At the DFT (r2SCAN) level, a near-interface Ga dangling bond (three N neighbours) with an extra H, HfO2 on GaN(0001) (d = 0.7 Å into GaN, interface 1: Ga-polar GaN(0001)/HfO2) (remark: one site in one model; this method missed its lab check) shows a Ga-H bond distance, charge state 0 of 1.553 angstrom, a harmonic Ga-H stretch frequency at charge 0 of 1953 cm-1, a Ga-H stretch wavenumber with anharmonic correction, charge 0 of 1891 cm-1, a harmonic ν(Ga-D) at q = 0 of 1392 cm-1 and an anharmonic Ga-D stretch wavenumber at charge state 0 of 1360 cm-1.

According to DFT (r2SCAN), an O vacancy with added 2 H near the interface of Al2SiO5 on GaN(0001) (0.8 Å into the amorphous Al2SiO5 from interface 1, the Ga face, (0001), of GaN against Al2SiO5) (remark: one site in one model; this method missed its lab check) has a Ga-H bond distance, charge state +2 of 1.559 angstrom, a harmonic Ga-H stretch frequency at charge +2 of 1949 cm-1, a Ga-H stretch wavenumber with anharmonic correction, charge +2 of 1899 cm-1, a harmonic ν(Ga-D) at q = +2 of 1388 cm-1 and an anharmonic Ga-D stretch wavenumber at charge state +2 of 1363 cm-1.